Simulation summary

Sc₂Ti₂PN₃ in P6₃/mmc by DFT (PBEsol) → shear modulus 143 GPa, Young's modulus 352 GPa
copper scandium telluride (CuScTe₂) in P3m1 by r²SCAN+rVV10 → shear modulus 26 GPa, Young's modulus 69 GPa
ErZrRu2 in Fm-3m by r²SCAN+U → shear modulus 81 GPa, Young's modulus 207 GPa
As₂S₃ in Pmn2₁ by r²SCAN+rVV10 → shear modulus 8 GPa, Young's modulus 20 GPa; vs experiment: As2S3 (amorphous): shear modulus 6.1 GPa, Young's modulus 15.9 GPa (298 K)
strontium iron aluminum silicide (SrFe₂Al₄Si₂) in P4/mmm by DFT (r2SCAN) → shear modulus 63 GPa, Young's modulus 153 GPa
Ca2OCl2 in P21/c by DFT (r2SCAN) → shear modulus 17 GPa, Young's modulus 47 GPa
UNbO5 in Pbcm by DFT (r2SCAN) → shear modulus 72 GPa, Young's modulus 189 GPa
PtTe5 in P-3m1 by r²SCAN+rVV10 → shear modulus 24 GPa, Young's modulus 59 GPa
Na₂CuAsS₄ in Pc by r²SCAN+rVV10 → shear modulus 13 GPa, Young's modulus 33 GPa
Sr₃Eu₃Mg₂Si₄O₁₆ in P2/c by DFT (r2SCAN) → shear modulus 63 GPa, Young's modulus 159 GPa
Zn₂SiS₂ in Cm by DFT (r2SCAN) → shear modulus 40 GPa, Young's modulus 103 GPa
yttrium tungsten nitride (YWN₃) in Pnma by DFT (r2SCAN) → shear modulus 63 GPa, Young's modulus 165 GPa
calcium yttrium carbide (Ca₂YC₆) in I4/mmm by DFT (PBEsol) → shear modulus 33 GPa, Young's modulus 88 GPa
CuSbTe2 in Pnma by DFT (r2SCAN) → shear modulus 21 GPa, Young's modulus 52 GPa
CaPo in P6₃/mmc by DFT (r2SCAN) → shear modulus 22 GPa, Young's modulus 55 GPa
cesium tin oxide (Cs₄SnO₄) in C2/c by DFT (r2SCAN) → shear modulus 9 GPa, Young's modulus 23 GPa
scandium aluminum nitride (Sc₄AlN₄) in I4/mmm by DFT (r2SCAN) → shear modulus 150 GPa, Young's modulus 356 GPa
CdAsP in I2₁2₁2₁ by r²SCAN+rVV10 → shear modulus 25 GPa, Young's modulus 65 GPa
Heusler Co2ZrSn in Fm-3m by DFT (r2SCAN) → shear modulus 87 GPa, Young's modulus 222 GPa
Li8Mg4Hg3CdP8 in P-4 by DFT (r2SCAN) → shear modulus 41 GPa, Young's modulus 100 GPa
Be₃SiAs₂Te₂ in Pmma by r²SCAN+rVV10 → shear modulus 51 GPa, Young's modulus 124 GPa
Ag2Zn3ThTe2O12 in I41/acd by DFT (r2SCAN) → shear modulus 42 GPa, Young's modulus 114 GPa
Mg3Hf2N4 in R-3m by DFT (PBEsol) → shear modulus 73 GPa, Young's modulus 187 GPa
potassium iron platinum oxide (KFePtO₄) in P2/m by r²SCAN+U → shear modulus 41 GPa, Young's modulus 105 GPa
Ruddlesden-Popper Sr₂MnO₄ by r²SCAN+U → shear modulus 85 GPa, Young's modulus 212 GPa
sodium manganese indium fluoride (NaMnInF₆) in P4₂nm by r²SCAN+U → shear modulus 25 GPa, Young's modulus 66 GPa
Sc-Ru-Sn compound Sc₄Ru₃Sn in Im-3m by DFT (PBEsol) → shear modulus 63 GPa, Young's modulus 165 GPa
Tb-Zn-Sn compound TbZnSn in P6₃/mmc by DFT (r2SCAN) → shear modulus 50 GPa, Young's modulus 122 GPa
Cs₂HfGe₂O₆ in R-3m by r²SCAN+rVV10 → shear modulus 63 GPa, Young's modulus 160 GPa
BaFe2O4 in P63 by r²SCAN+U → shear modulus 29 GPa, Young's modulus 78 GPa
Tm₁₀AsS₁₁ in C2/m by DFT (r2SCAN) → shear modulus 46 GPa, Young's modulus 116 GPa
sodium copper fluoride (NaCuF₄) in I4/mcm by DFT (r2SCAN) → shear modulus 20.3 GPa, Young's modulus 52.6 GPa